Calculated properties

With HSE06, we obtain for a (210)-oriented ordered Mg0.75Cd0.25Se surface (P-43m) (terminated by half a plane of Mg over 2 Se, from the bulk band edges) an electron affinity of 3.73 eV.
With r²SCAN, we obtain for the (100) surface of half-Heusler MnPtSn (F-43m) (ending in half a plane of Pt over MnSn) a tensile surface stress averaged over directions of 0.7 N/m.
Calculations on migration of the Nb_{Hf}–Va_{Hf} pair in polar orthorhombic hafnia (q = -3) with HSE06 (remark: The r2SCAN search in the smaller supercell gave a path whose top lies 0.3 eV above this path's highest saddle in that same cell; this method missed its lab check) yield a migration barrier (along [0 0 1]) of 2.64 eV.
Calculations on a N-for-O substitution in BaSbO2Cl (Cmcm) with r²SCAN with HSE06 band edges (remark: further charges may be stable) yield a unpaired electrons (charge 0) of 1 and a unpaired electrons (charge -1) of 0.00.
With r²SCAN+rVV10, we obtain for Sc2CF2 (R-3m) an exfoliation energy of 17.1 meV/Å², an exfoliation energy of 31 meV/atom, an exfoliation energy from a better stacking of 26.7 meV/Å² and a layer ionisation energy of 4.98 eV.
Calculations on a (010)-oriented AgInSeS surface (Cc) (terminated by InSeS over Ag) with r²SCAN+rVV10 yield a tensile surface stress averaged over directions of 0.6 N/m.
With r²SCAN, we obtain for a (31-1)-oriented Zr4N3 surface (C2/m) (terminated by Zr4N3 over Zr4N3) a tensile surface stress averaged over directions of 3.8 N/m.
Calculations on Si on Al's site next to a vacancy of Al in α-Al2O3 (R-3c) with HSE06 (remark: Si_Al–v_Al(+3) can rearrange into a lower defect; the host may rearrange around Si_Al–v_Al(+3); Si_Al–v_Al can rearrange into a lower defect; v_Al(+2) can rearrange into a lower defect; the host may rearrange around v_Al(+2); v_Al can rearrange into a lower defect) yield a binding energy (positive if they attract) (Si_Al(+1) + v_Al(+2) → Si_Al–v_Al(+3)) of -0.41 eV.
With r²SCAN, we obtain for a (100)-oriented GdCoC surface (P42/mmc) (terminated by half a plane of Gd2C over Co2C) a work function of 2.60 eV.
With r²SCAN+rVV10, we obtain for a (11-20)-oriented Sr14Sn3As12 surface (R3) (terminated by As over Sr) a work function of 3.58 eV.
Calculations on C on B's site next to O on N's site in BN (F-43m) with r²SCAN (remark: C_B–O_N(-3) has rearranged away from the named sites; some electrons of C_B–O_N(-3) may be the host's own) yield a transition level above valence band (-1/-3) of 5.08 eV.
Calculations on a vacant Zn site in ordered Cd0.5Zn0.5S (Pmc21) with r²SCAN with HSE06 band edges (remark: further charges may be stable) yield a zero phonon line (electron capture at charge -1) of 1.47 eV, a relaxation energy (electron capture at charge -1) of 0.38 eV, a mean phonon energy (electron capture at charge -1) of 22 meV, a lower bound on the Huang Rhys factor (electron capture at charge -1) of 17.1, a classical barrier to nonradiative capture (electron capture at charge -1) of 0.78 eV and an emission peak if radiative (electron capture at charge -1) of 1.09 eV.
With r²SCAN, we obtain for a (110)-oriented AuCu3-type YIn3 surface (Pm-3m) (terminated by YIn over 2 In) a work function of 3.48 eV.
Calculations on a C-for-Sb substitution in ordered GaSb0.25As0.75 (P-43m) (in the growth that favours it most) with r²SCAN+rVV10 with HSE06 band edges yield a formation energy with Fermi level in mid gap of 1.27 eV.
Calculations on a dilute Zn impurity in iron monoaluminide (P4/mmm) with r²SCAN (remark: it replaces Fe; with a chemical potential of -0.19 eV for the replaced atom) yield a heat of solution from its element of 0.25 eV.
Calculations on a (010)-oriented PtP2O6 surface (Pmna) (terminated by half a plane of Pt over 2 O, from the bulk band edges) with HSE06 yield an ionization potential of 8.52 eV.